Computed values

According to HISS, C6H6N4O2 in P-1, #2 (remark: doubtful) has a hole effective mass (harmonic mean over directions) of 4.721 m_0. At the r²SCAN level, HfIn2Br2I4 in C2/m, #12 shows a hole effective mass (harmonic mean over directions) of 0.748 m_0. At the r²SCAN level, Hg2MgS3 in Cc, #9 shows a hole effective mass (harmonic mean over directions) of 0.390 m_0 and a relative energy E_rel (reference: Imm2 ordering) of 0.053 meV per atom. According to GLLB-SC, ZnNa2F4 in I4/mmm, #139 has a hole effective mass (harmonic mean over directions) of 0.955 m_0. At the revTPSS level, BaSb3 in P2_1/c, #14 (remark: doubtful) shows a hole effective mass (harmonic mean over directions) of 0.404 m_0. At the rev-vdW-DF2 level, HfS3 in P2_1/m, #11 (ε_[100] = -1.5%, uniaxial) shows a hole effective mass (harmonic mean over directions) of 0.682 m_0, a total energy per atom referenced to zero strain of 1.832 meV per atom and a stress along the uniaxial loading direction (positive for tension) of -1.849 GPa. At the r2SCAN+D3(BJ) level, C18H12P4 in P-1 shows a hole effective mass (harmonic mean over directions) of 1.450 m_0. At the GGA-PBEsol level, AlIn5As2P4 in P1, #1 (biaxial ε∥ = -0.5%, (010) plane) shows a hole effective mass (harmonic mean over directions) of 0.169 m_0, a total energy per atom referenced to zero strain of 0.541 meV per atom and an average in-plane normal stress (+ tensile, − compressive) of -0.551 GPa.